DFT results

GGA-PBEsol predicts that SrFe₂P₄O₁₄ (P1̄, no. 2) (biaxially strained by +3% in the (001) plane) (remark: not the ground state; doubtful) has an elastic strain energy of 9.320 meV atom⁻¹.
SevenNet-l3i5 (machine-learned potential) predicts that Cr₂PI (Pmn2₁, no. 31) (uniaxially strained by +1% along [001]) (remark: doubtful) has an elastic strain energy of 0.760 meV atom⁻¹ and a uniaxial stress (+ tensile, − compressive) of 1.331 GPa.
EAM (force field) gives Fe3PtNi8 (Pmmm) (+3% biaxial strain in the (001) plane) an elastic strain energy of 6.603 meV atom⁻¹ and an average in-plane stress (tensile positive) of 2.551 GPa.
GGA-PBE predicts that ScAl₂N₃ (Cm, no. 8) (uniaxially strained by +2.4% along [100]) has an elastic strain energy of 3.901 meV atom⁻¹ and a uniaxial stress (+ tensile, − compressive) of 4.475 GPa.
GGA-PBEsol predicts that ordered Sn₀.₇₅Si₀.₂₅ (P4̄m2, no. 115) (uniaxially strained by +0.8% along [110]) has an elastic strain energy of 0.276 meV atom⁻¹ and a uniaxial stress (+ tensile, − compressive) of 0.401 GPa.
PET-MAD-S 1.6 (machine-learned potential) predicts that Co₃NiSi₈ (Pm3̄m, no. 221) (uniaxially strained by +0.8% along [001]) has an elastic strain energy of 0.293 meV atom⁻¹ and a uniaxial stress (+ tensile, − compressive) of 1.001 GPa.
PET-MAD-S 1.6 (machine-learned potential) gives ordered W₀.₇₅Mo₀.₂₅O₃ (Pmm2, no. 25) (biaxially strained by -1.6% in the (001) plane) an elastic strain energy of 8.268 meV atom⁻¹ and an average in-plane stress (tensile positive) of -5.902 GPa.
GGA-PBEsol predicts that Na2MgGeO4 (C2/m) (-3% biaxial strain in the (001) plane) has an elastic strain energy of 16.78 meV atom⁻¹ and an average in-plane stress (tensile positive) of -8.976 GPa.
GGA-PBEsol predicts that MgTiO3 (C2/m) (+4.5% biaxial strain in the (001) plane) has an elastic strain energy of 29.21 meV atom⁻¹ and an average in-plane stress (tensile positive) of 7.754 GPa.
MACE-MPA-0 (machine-learned potential) predicts that Ga₄Al₂P₅Sb (Cm, no. 8) (biaxially strained by +0.8% in the (010) plane) has an elastic strain energy of 1.326 meV atom⁻¹ and an average in-plane stress (tensile positive) of 1.197 GPa.
GGA-PBE predicts that CaCO₃ (Ama2, no. 40) (biaxially strained by +1% in the (001) plane) has an elastic strain energy of 0.570 meV atom⁻¹ and an average in-plane stress (tensile positive) of 0.894 GPa.
PET-OMAD-S (machine-learned potential) gives TaWN₂ (P3m1, no. 156) (+1.6% biaxial strain parallel to (0001), zero out-of-plane strain) an elastic strain energy of 10.16 meV atom⁻¹ and an average in-plane stress (tensile positive) of 8.062 GPa.
GFN1-xTB (tight binding) gives ordered In₀.₇₅Al₀.₂₅N (C2/m, no. 12) (uniaxially strained by -1% along [001]) an elastic strain energy of 1.013 meV atom⁻¹ and a uniaxial stress (+ tensile, − compressive) of -2.523 GPa.
PET-MAD-S 1.6+D3(BJ) (machine-learned potential) predicts that ZrHf₂S₄Se₂ (P3m1, no. 156) (biaxially strained by +1% in the (0001) plane) has an elastic strain energy of 2.219 meV atom⁻¹ and an average in-plane stress (tensile positive) of 1.481 GPa.
MEAM (force field) predicts that Co₅Cu (P6̄2m, no. 189) (ε = +3.6% along [11̄00], all other strain components zero) has an elastic strain energy of 11.63 meV atom⁻¹ and a uniaxial stress (+ tensile, − compressive) of 5.710 GPa.
MACE-MPA-0 (machine-learned potential) gives InGa2AlO6 (Cm) (+1.6% biaxial strain in the (001) plane, other dimensions held) an elastic strain energy of 5.924 meV atom⁻¹ and an average in-plane stress (tensile positive) of 4.924 GPa.
DFT-LDA predicts that ZrSn2GeSi2N8 (Pm) (-4.5% uniaxial strain along [001], other dimensions held) has an elastic strain energy of 11.24 meV atom⁻¹ and a uniaxial stress (+ tensile, − compressive) of -5.096 GPa.
PET-OMat-S (machine-learned potential) predicts that ZrGa2-type TiAl₂ (biaxially strained by +0.75% in the (001) plane) has an elastic strain energy of 1.087 meV atom⁻¹ and an average in-plane stress (tensile positive) of 1.405 GPa.
GFN1-xTB (tight binding) gives Ga₆PAs₅ (P3m1, no. 156) (biaxially strained by +2.4% in the (101̄0) plane) an elastic strain energy of 9.692 meV atom⁻¹ and an average in-plane stress (tensile positive) of 2.644 GPa.
SevenNet-0 (machine-learned potential) predicts that HfTi3O8 (P2/m) (-0.5% biaxial strain in the (001) plane) has an elastic strain energy of 0.485 meV atom⁻¹ and an average in-plane stress (tensile positive) of -1.387 GPa.
PET-OMat-S (machine-learned potential) predicts that TaNbMo₃ (R3m, no. 160) (uniaxially strained by +1.2% along [11̄00]) has an elastic strain energy of 1.467 meV atom⁻¹ and a uniaxial stress (+ tensile, − compressive) of 2.281 GPa.
GGA-PBEsol gives MoCo₂ (Fd3̄m, no. 227) (biaxially strained by -2.4% in the (001) plane) (remark: doubtful) an elastic strain energy of 21.28 meV atom⁻¹.
PET-MAD-S 1.6 (machine-learned potential) predicts that CuSn₄ (Ccce, no. 68) (biaxially strained by -1.5% in the (010) plane) (remark: doubtful) has an elastic strain energy of 4.112 meV atom⁻¹ and an average in-plane stress (tensile positive) of -1.871 GPa.
GGA-PBEsol gives SnSi3O8 (C2/m) (-3% uniaxial strain along [010]) an elastic strain energy of 13.49 meV atom⁻¹ and a uniaxial stress (+ tensile, − compressive) of -16.31 GPa.
PET-OMAD-S+D3(BJ) (machine-learned potential) gives GaAlNP (P3m1, no. 156) (biaxially strained by +1% in the (0001) plane) an elastic strain energy of 1.943 meV atom⁻¹ and an average in-plane stress (tensile positive) of 2.116 GPa.
PET-MAD-S 1.6 (machine-learned potential) gives MgGa₂GeN₄ (Pmm2, no. 25) (biaxially strained by -2% in the (001) plane) an elastic strain energy of 7.071 meV atom⁻¹ and an average in-plane stress (tensile positive) of -5.007 GPa.
MACE-MPA-0+D3(BJ) (machine-learned potential) predicts that matlockite-type BiOCl (uniaxially strained by -2% along [001]) has an elastic strain energy of 1.023 meV atom⁻¹ and a uniaxial stress (+ tensile, − compressive) of -0.927 GPa.
PET-OMAD-S (machine-learned potential) gives Pb6ZnSe7 (R-3m) (+2.4% uniaxial strain along [0001]) an elastic strain energy of 1.918 meV atom⁻¹ and a uniaxial stress (+ tensile, − compressive) of 0.973 GPa.
PET-OMAD-S (machine-learned potential) gives SrBiO₂I (Cmcm, no. 63) (uniaxially strained by -1.5% along [100]) an elastic strain energy of 1.320 meV atom⁻¹ and a uniaxial stress (+ tensile, − compressive) of -1.264 GPa.
GGA-PBE gives ferroelectric LiTaO₃ (R3c, no. 161) (biaxially strained by -0.5% in the (0001) plane) an elastic strain energy of 0.503 meV atom⁻¹ and an average in-plane stress (tensile positive) of -1.157 GPa.
SevenNet-0 (machine-learned potential) gives SnS (Pnma, no. 62) (biaxially strained by -2.4% in the (010) plane) an elastic strain energy of 3.178 meV atom⁻¹ and an average in-plane stress (tensile positive) of -0.878 GPa.
GGA-PBE predicts that Zr₂TaNb₂N₅ (Imm2, no. 44) (uniaxially strained by +1% along [100]) (remark: doubtful) has an elastic strain energy of 1.009 meV atom⁻¹.